First-principles data

cesium strontium tin selenide (Cs4SrSn3Se9) (R3) was studied in r2SCAN+rVV10, where its average partial charge on cesium by Bader partitioning equals 0.80 e, its average partial charge on strontium by Bader partitioning equals 1.53 e, its average partial charge on tin by Bader partitioning equals 1.25 e and its average partial charge on selenium by Bader partitioning equals -0.94 e. NiIrF6 (R-3) was studied in r2SCAN+U, where its average partial charge on nickel by Bader partitioning equals 1.55 e, its average partial charge on iridium by Bader partitioning equals 2.21 e and its average partial charge on fluorine by Bader partitioning equals -0.63 e. NaIO3 (sodium iodate) (Pnma) was studied in r2SCAN, where its average partial charge on sodium by Bader partitioning equals 0.89 e, its average partial charge on iodine by Bader partitioning equals 2.64 e and its average partial charge on oxygen by Bader partitioning equals -1.18 e. promethium scandium sulfide (PmScS3) (Pnma) was studied in r2SCAN, where its average partial charge on promethium by Bader partitioning equals 1.99 e, its average partial charge on scandium by Bader partitioning equals 1.88 e and its average partial charge on sulfur by Bader partitioning equals -1.29 e. Within r2SCAN, Sr2GaSbO6 (P2_1/c) is found to have an average partial charge on strontium by Bader partitioning of 1.63 e, an average partial charge on gallium by Bader partitioning of 2.06 e, an average partial charge on antimony by Bader partitioning of 3.08 e and an average partial charge on oxygen by Bader partitioning of -1.40 e. VCrPd14 (P4/mmm) was studied in r2SCAN, where its average partial charge on vanadium by Bader partitioning equals 1.32 e, its average partial charge on chromium by Bader partitioning equals 1.06 e and its average partial charge on palladium by Bader partitioning equals -0.17 e. Within r2SCAN, Cr2NiRh6 intermetallic (Fmmm) is found to have an average partial charge on chromium by Bader partitioning of 0.96 e, an average partial charge on nickel by Bader partitioning of -0.03 e and an average partial charge on rhodium by Bader partitioning of -0.32 e. potassium strontium molybdenum fluoride (KSrMoF6) (P-31c) was studied in r2SCAN+U, where its average partial charge on potassium by Bader partitioning equals 0.91 e, its average partial charge on strontium by Bader partitioning equals 1.74 e, its average partial charge on molybdenum by Bader partitioning equals 2.15 e and its average partial charge on fluorine by Bader partitioning equals -0.80 e. Within r2SCAN+rVV10, C7H9NO (P21/c) is found to have an average partial charge on carbon by Bader partitioning of 0.11 e, an average partial charge on hydrogen by Bader partitioning of 0.19 e, an average partial charge on oxygen by Bader partitioning of -1.25 e and an average partial charge on nitrogen by Bader partitioning of -1.24 e. Within r2SCAN+rVV10, Rb6AuI2Cl3 (C2/m) is found to have an average partial charge on rubidium by Bader partitioning of 0.83 e, an average partial charge on gold by Bader partitioning of -0.80 e, an average partial charge on iodine by Bader partitioning of -0.80 e and an average partial charge on chlorine by Bader partitioning of -0.86 e. Within r2SCAN+U, silver cobalt fluoride (Ag3CoF6) (P2_1/c) is found to have an average partial charge on silver by Bader partitioning of 0.81 e, an average partial charge on cobalt by Bader partitioning of 1.95 e and an average partial charge on fluorine by Bader partitioning of -0.73 e. Within r2SCAN, V4Al3 intermetallic (I4/mmm) is found to have an average partial charge on vanadium by Bader partitioning of 0.03 e and an average partial charge on aluminum by Bader partitioning of -0.04 e. iron indium vanadium fluoride (FeInVF6) (C2) was studied in r2SCAN+U, where its average partial charge on iron by Bader partitioning equals 1.59 e, its average partial charge on indium by Bader partitioning equals 1.00 e, its average partial charge on vanadium by Bader partitioning equals 2.11 e and its average partial charge on fluorine by Bader partitioning equals -0.78 e. Within r2SCAN+U, Ca2CuO2F2 (I4/mmm) is found to have an average partial charge on calcium by Bader partitioning of 1.64 e, an average partial charge on copper by Bader partitioning of 1.05 e, an average partial charge on oxygen by Bader partitioning of -1.31 e and an average partial charge on fluorine by Bader partitioning of -0.86 e. β-indium(III) sulfide was studied in r2SCAN, where its average partial charge on indium by Bader partitioning equals 1.43 e and its average partial charge on sulfur by Bader partitioning equals -0.96 e. TlUOBr4 (C2/m) was studied in r2SCAN+rVV10, where its average partial charge on thallium by Bader partitioning equals 0.71 e, its average partial charge on uranium by Bader partitioning equals 2.53 e, its average partial charge on oxygen by Bader partitioning equals -1.09 e and its average partial charge on bromine by Bader partitioning equals -0.54 e.